Simulation summary

compound  symmetry  functional  enthalpy of mixing ΔH_mix from the F-43m end members TiNiSi and TiNiGe [meV atom⁻¹]
Ti2Ni2SiGe  P-4m2  PBEsol  -0.215